Calculated properties

Calculations on the reaction B-O + NH3 → B-NH2 + H-O of one molecule with one B-O bond in Si30B8O72 glass (a borosilicate with cation ratio B:Si = 4:15) (one representative 1.36 Å B–O bond in a 125° B–O–Si linkage, with 3 O ligands on the attacked B and 1 B and 1 Si on the leaving O) with PBE0-D3(BJ) on r2SCAN+rVV10 geometries (remark: the same calculation in r2SCAN+rVV10 missed its lab check on reaction energies; the glass is a bond-switching model) yield a reaction energy relative to the gas-phase molecule and the pristine glass (negative = exothermic) of 0.16 eV.
Calculations on the reaction O-H* + Zr(NMe2)4 → O-Zr(NMe2)3* + HNMe2 (Zr(NMe2)4 = tetrakis(dimethylamido)zirconium) at a full inhibitor layer of (dimethylamino)trimethylsilane (bound by SiMe3(NMe2) + H* → SiC3H9* + C2H7N; 3.0 per nm²), less one molecule per cell, on hydroxylated m-ZrO2(-111) with 4.5 × 10¹⁴ bridging OH/cm² (cell footprint 1.33 nm²) with HSE06-D3(BJ)//r2SCAN+rVV10 (remark: not checked against measurements; a higher saddle may lie on the way; an unconfirmed saddle) yield a ΔE_TS (vs. separated reactants) of -0.90 eV, a surface reaction barrier starting from the adsorbed state of 0.44 eV and an inhibitor-induced shift in transition-state energy (inhibited minus uninhibited surface, each at its best site) of 1.90 eV.
With scalar-relativistic LDA, we obtain for an isolated pair of neutral Ga and Ag atoms (lowest electronic state found, head-on collision, by centre-of-mass energy) (remark: not checked against measurements) a r_min(E = 1000 eV) of 0.624 angstrom and a r_min(E = 3000 eV) of 0.4521 angstrom.
With LC-ωPBE-D3(BJ)/SMD//B3LYP-D4 with no outer waters and a literature proton hydration energy, we obtain for H⁺ release from [Ca(NH3)(H2O)7]²⁺ yielding [Ca(NH3)(OH)(H2O)4]⁺ + 2 H2O in water (remark: the same calculation in ωB97M-V/SMD missed its lab check; the method's mean absolute error on like measurements is 4.1 log units) a pK_a at 25 °C of 14.3.
With PBEsol on rescaled r2SCAN geometries, we obtain for the Mn_Al-O_i pair in aluminum in Fm-3m (108-site supercell, pair separation 3.41 Å, 2 common host neighbors, O coordinated by 4 Al) (remark: not checked against measurements; takes r2SCAN's k-mesh correction, which is too large for this functional; may not be converged with the k-mesh) a pair binding energy (positive when binding is favorable) of 0.006 eV.
With LAK on r2SCAN geometries, we obtain for an H atom (of a hydroxyl; nearest O at 0.975 and 2.21 Å; its O has Zn at 2.08 Å (which has 5 O), Zn at 2.11 Å (4 O), In at 2.19 Å (5 O)) at interstitial H (charge +1; as a hydroxyl; nearest metals Zn at 2.5 Å, Zn at 2.5 Å, In at 2.7 Å, Ga at 3.0 Å and Ga at 3.0 Å) in amorphous InGaZnO4 cooled from the melt at 270 K/ps (remark: such values missed their lab check, which had only other elements; a learned potential made the glass) a quadrupolar coupling C_Q(²H) of 0.269 MHz and a η (EFG) of 0.04.
With B2GP-PLYP-D3(BJ)//ωB97X-D3(BJ), we obtain for the gas-phase dissociation MgI(NH2) → Mg(NH2) + I (remark: not checked against measurements) a bond cleavage energy at 0 K of 3.49 eV.
Calculations on Al on Ti's site in a stack of amorphous HfO2 between TiN(001) electrodes with 5.2 more O per nm² (0.9 Å from the electrode's outer plane at interface 1, at a site bonded to 5 N + 1 O, 8.6×10¹³ per cm²) with HSE06 (remark: one site in one model; the defect moves or rebonds away from this site; includes another atom's leaving its site; includes a wider rearrangement of the stack; a hybrid's energy for a metal is a doubtful reference; not checked against measurements) yield a formation energy at the electrode's Fermi level, against fcc Al and hcp Ti of 0.81 eV.
With PBE0-D3(BJ)/SMD//B3LYP-D4 with no outer waters and a literature proton hydration energy, we obtain for H⁺ dissociation from aqueous [NbO(O2)(OH)2(H2O)2]⁻ to form [NbO(O2)(OH)3(H2O)]²⁻ (ligand, in any protonation state: peroxide) (remark: the same calculation in ωB97M-V/SMD missed its lab check; the method's mean absolute error on like measurements is 4.1 log units) a pK_a at 25 °C of 13.7.
Calculations on Ga on In's site with added H near the interface of amorphous HfO2 on amorphous In2O3 (3.1 Å into the amorphous In2O3 from interface 1) with r2SCAN (remark: one site in one model; not checked against measurements) yield a detachment energy of hydrogen as a free atom, with the charge state staying at +2 of 3.85 eV, a detachment energy of hydrogen as a free atom, with the charge state staying at +1 of 4.85 eV, a detachment energy of hydrogen as a free atom when the Fermi level lies at the valence band edge of amorphous In2O3 of 4.92 eV, a hydrogen binding energy (positive when bound, relative to the free atom) for a midgap Fermi level in amorphous In2O3 of 4.36 eV and a dissociation energy for release of a free H atom, E_F = E_CBM of a-In2O3 of 4.16 eV.
Calculations on the reaction O-H* + Mo(PhEt)2 → O-Mo(PhEt)(PhEt·H)* (Mo(PhEt)2 = bis(ethylbenzene)molybdenum) at a full inhibitor layer of trimethoxy(propyl)silane (bound by Si(nPr)(OMe)3 + H* → SiC5H13O2* + CH4O; 2.8 per nm²), less one molecule per cell, on amorphous SiO2 with 4.1 OH per 100 Å² of surface (surface cell area 1.45 nm², p = 10 Pa) with transition-state theory on optB88-vdW//r2SCAN+rVV10 (remark: not checked against measurements; a spectator ligand has slipped on or left its metal; an unconfirmed saddle; one patch of a glass that a learned potential made; the slab has a lower form; with estimated vibrations) yield a log k_b (base 10, backward reaction, s⁻¹) at 250 °C of 8.8.
With r2SCAN, we obtain for a Ga atom (bonded to 4 O; 2.86 Å from the defect) at an O vacancy holding one H (charge -1; as H on metal; the missing O was bonded to 3 Ga; nearest metals Ga at 1.7 Å, Ga at 1.9 Å, Ga at 2.2 Å, Ga at 2.7 Å and Ga at 3.2 Å) in amorphous-phase Ga2O3 (remark: such values missed their lab check; a learned potential made the glass; metals trap two of the electrons, and in HSE06 such forms are almost never as stable as charge +1) a ⁷¹Ga QCC (C_Q) of 27.1 MHz and a η (EFG) of 0.60.
Calculations on an ordered monolayer of the phosphonic acid C10H6F17O3P (R-PO(OH)2 → RPO3H* + ½ H2, R = 1H,1H,2H,2H-perfluorodecyl) on clean Cu(100) (packing density 3.16 molecules/nm², 1 per supercell) with rev-vdW-DF2 (remark: this kind of calculation missed its lab check) yield a film thickness from the topmost atom of the uncoated substrate to the topmost atom of the monolayer, ignoring hydrogen of 13.6 angstrom.
With r2SCAN+rVV10, we obtain for a lone Cu adatom on two epitaxial Ir monolayers strained to the in-plane lattice of the underlying Ru(0001) (remark: not checked against measurements; the program warned about an electronic state; the added element's arrangement is assumed) an activation energy for adatom hopping along the easiest direction of 0.160 eV.
Calculations on H2 adsorbed on amorphous Si3N4 with 4.3 NH2 and 4.3 NH per nm², carrying the product of Mo(C6H6)2 → Mo(C6H6)* + C6H6 (cell footprint 1.16 nm²) with HSE06-D3(BJ)//r2SCAN+rVV10 (remark: not checked against measurements; includes a rearrangement of the surface; one patch of a glass that a learned potential made; the adsorbed molecule has a nearly broken bond; the precursor's own reaction is doubtful; the slab has a lower form) yield a molecular adsorption energy (negative if bound) of -0.19 eV.
Calculations on the reaction SiBrCH3* → CH3* + SiBr* on Si-terminated TiSi(210) (axes b < c < a) with rev-vdW-DF2 (remark: not checked against measurements) yield a reaction energy for separately adsorbed reactants and products of 0.64 eV.
With r2SCAN+SOC, we obtain for C15 LaNi2 (DFT-r2SCAN optimised crystal structure) a G/A (ballistic) across (001) of 0.420 ×10¹⁵ S/m², a G/A (ballistic) across (110) of 0.475 ×10¹⁵ S/m² and a G/A (ballistic) across (111) of 0.495 ×10¹⁵ S/m².
Calculations on a Te dopant on a P site (TeP) in zincblende indium phosphide in F-43m (charge +1, defect conc. 1E20 cm-3, w/o free-carrier scattering) with r2SCAN + T-matrix and Boltzmann transport (remark: this method missed its lab check on dopants that give free carriers; the defect's scattering is probably a little low) yield an average defect scattering rate of 0.5 THz phonons from the force-constant difference alone of 0.010 ns⁻¹, an average defect scattering rate of 1 THz phonons from the force-constant difference alone of 0.39 ns⁻¹, an average defect scattering rate of 1.5 THz phonons from the force-constant difference alone of 12 ns⁻¹, an average defect scattering rate of 2 THz phonons from the force-constant difference alone of 32 ns⁻¹ and an average defect scattering rate of 3 THz phonons from the force-constant difference alone of 11 ns⁻¹.
With LAK on r2SCAN geometries, we obtain for a Zn atom (bonded to 3 O; to 4 O without the defect; 1.59 Å from the defect) at an O vacancy (charge 0; the missing O was bonded to 2 In and 2 Zn; nearest metals Zn at 1.6 Å, In at 2.0 Å, Zn at 2.1 Å, In at 2.3 Å and Zn at 3.4 Å) in a-In-Zn-O (cation ratio In:Zn = 1:1) (remark: such values missed their lab check; a learned potential made the glass; it may ionize in a larger cell) a ⁶⁷Zn quadrupolar coupling constant C_Q of 20.7 MHz.
With r2SCAN, we obtain for an O atom (bonded to 2 In and 2 Zn; 3.27 Å from the defect) at interstitial H (charge -1; as H on metal; nearest metals In at 1.9 Å, Zn at 1.9 Å, Zn at 3.0 Å, In at 3.1 Å and In at 3.3 Å) in amorphous In-Ga-Zn oxide (In:Ga:Zn = 5:1:6) (remark: such values missed their lab check; a learned potential made the glass; usually not the lowest form at this charge) a ¹⁷O quadrupolar coupling constant C_Q of 2.50 MHz and a η (EFG) of 0.40.
With RPBE//rev-vdW-DF2, we obtain for the reaction CHCHCHCHC* → CHCHCHC* + CH* on Rh(111) an activation energy from the adsorbed reactant of 1.09 eV.
Calculations on the gas-phase dissociation SiH(OMe)3 → SiH(OMe)2 + OCH3 with B2GP-PLYP-D3(BJ)//ωB97X-D3(BJ) (remark: not checked against measurements) yield a bond cleavage energy at 0 K of 5.19 eV.
Calculations on Rh(O2CH)2(g) dissociating to Rh(O2CH)(g) and O2CH(g) with PBE0-D3(BJ)//ωB97X-D3(BJ) (remark: not checked against measurements) yield a bond cleavage energy at 0 K of 3.84 eV.
Calculations on La,Ce-codoped polar orthorhombic (Pca2_1) ZrO2 with La on 6.25% and Ce on 3.12% of the cation sites and compensating vacancies on 1.56% of the O sites (fully relaxed, one Zr29La2CeO63 SQS, lowest unconstrained polarization switching pathway found for 32 f.u.) with r2SCAN+rVV10 (remark: the saddle is unconfirmed) yield a volume per cation site (TS) of 34.79 Å3 and a theoretical bandgap (at the transition state) of 2.53 eV.